According to DFT (PBE), Hf2Pd (I4/mmm) has a ΔH_f of -0.52 eV atom⁻¹.
According to PBE+U, monoclinic Ag3FeNi2O6 (silver iron nickel oxide) (C2/m, monoclinic) has a ΔH_f of -0.89 eV atom⁻¹.
At the PET-OMAD-S (machine-learned potential) level, Si8C7Ge (Pm) shows a ΔH_f of -0.05 eV atom⁻¹.
According to SevenNet-0+D3(BJ) (machine-learned potential), monoclinic Pb2SnTiO6 (lead tin titanium oxide) (P2_1/c, monoclinic) has a ΔH_f of -1.97 eV atom⁻¹.
According to PET-OMAD-S (machine-learned potential), hexagonal Cs3AuSe (cesium gold selenide) (P6_3/mmc, hexagonal) has a ΔH_f of -0.52 eV atom⁻¹.
At the DFT (PBEsol) level, tetragonal ordered SrHf0.5Zr0.5O3 (P4/mmm, tetragonal) shows a ΔH_f of -3.42 eV atom⁻¹.
At the PBE+U level, trigonal LiCoAlF6 (lithium cobalt aluminum fluoride) (P-31c, trigonal) shows a ΔH_f of -3.23 eV atom⁻¹.
At the PBE+D4 level, cubic ZnIn2Se4 (zinc indium selenide) (Fd-3m, cubic) shows a ΔH_f of -0.54 eV atom⁻¹.
At the DFT (PBE) level, PbSn4S5 (I4/mmm) shows a ΔH_f of -0.44 eV atom⁻¹.
When Na2O (Fm-3m) is measured, the formation enthalpy is -414.22 kJ/mol (298.15 K). According to MACE-MPA-0 (machine-learned potential), cubic Na2O (sodium oxide) (Pn-3m, cubic) has a ΔH_f of -1.05 eV atom⁻¹.
According to DFT (PBEsol), rhombohedral C5 Hf1 Si4 (R3m, rhombohedral) (remark: doubtful: it includes the strain energy of another functional's geometry) has a ΔH_f of -0.13 eV atom⁻¹.
At the r2SCAN meta-GGA level, hexagonal C1 Li6 S1 (P-6m2, hexagonal) shows a ΔH_f of -0.38 eV atom⁻¹.
According to DFT (PBE), trigonal B1 In2 P3 (P3m1, trigonal) (remark: doubtful: it includes the strain energy of another functional's geometry) has a ΔH_f of 0.09 eV atom⁻¹.
At the revTPSS level, tetragonal Cl1 N1 Ni2 (P-4m2, tetragonal) (remark: doubtful: it includes the strain energy of another functional's geometry) shows a ΔH_f of 0.27 eV atom⁻¹.
According to DFT (PBEsol), hexagonal HfMo2N3 (hafnium molybdenum nitride) (P-6m2, hexagonal) has a ΔH_f of -0.89 eV atom⁻¹.
According to revTPSS, LiHTaNbO6 (R3) (remark: doubtful: it includes the strain energy of another functional's geometry) has a ΔH_f of -2.08 eV atom⁻¹.
At the DFT (PBE) level, orthorhombic Hf1 O6 Si2 (C222, orthorhombic) (remark: doubtful: it includes the strain energy of another functional's geometry) shows a ΔH_f of -2.92 eV atom⁻¹.
According to rev-vdW-DF2, trigonal ordered TiS0.5Se1.5 (P3m1, trigonal) has a ΔH_f of -1.14 eV atom⁻¹.
According to PBE+U, CsPdCrF6 (Imma) has a ΔH_f of -2.56 eV atom⁻¹.
According to DFT (PBEsol), trigonal Al2 As2 Ga1 Sb1 (P3m1, trigonal) has a ΔH_f of -0.26 eV atom⁻¹.
According to DFT (PBE), tetragonal SrNi2As2 (strontium nickel arsenide) (I4/mmm, tetragonal) has a ΔH_f of -0.67 eV atom⁻¹.
According to DFT (PBE), tetragonal Cd1 Ge1 Te4 Tl2 (I-42m, tetragonal) (remark: doubtful: it includes the strain energy of another functional's geometry) has a ΔH_f of -0.24 eV atom⁻¹.
According to DFT (PBE), tetragonal intermetallic ScMn4Ga4Al4 (I4/mmm, tetragonal) has a ΔH_f of -0.29 eV atom⁻¹.
At the rSCAN level, cubic intermetallic Mg2TlGa (F-43m, cubic) shows a ΔH_f of 0.10 eV atom⁻¹.
According to DFT (PBEsol), cubic Ni2AgGe (nickel silver germanide) (Fm-3m, cubic) has a ΔH_f of -0.06 eV atom⁻¹.
According to DFT (PBEsol), monoclinic ordered La4N2S1.5Se1.5 (Pm, monoclinic) has a ΔH_f of -1.93 eV atom⁻¹.
According to r2SCAN meta-GGA, CaAl2ZrO6 (R32) (remark: doubtful: it includes the strain energy of another functional's geometry) has a ΔH_f of -3.40 eV atom⁻¹.
Experimentally, HfO2 (P21/c) has a formation enthalpy of -1113 kJ/mol (monoclinic, 298 K). At the DFT (PBE) level, m-hafnium oxide shows a ΔH_f of -3.55 eV atom⁻¹.
At the DFT (PBE) level, a sheet of GeSSe shows a ΔH_f of -0.17 eV atom⁻¹.
At the PBE+D3(BJ) level, monoclinic Pt1 S2 Se2 Zr1 (P2/m, monoclinic) shows a ΔH_f of -0.87 eV atom⁻¹.
According to SCAN, rhombohedral C1 Hf5 N4 (R-3m, rhombohedral) (remark: doubtful: it includes the strain energy of another functional's geometry) has a ΔH_f of -1.82 eV atom⁻¹.
At the PET-OMat-S (machine-learned potential) level, orthorhombic C1 N4 Ta2 V3 (Amm2, orthorhombic) shows a ΔH_f of -0.98 eV atom⁻¹.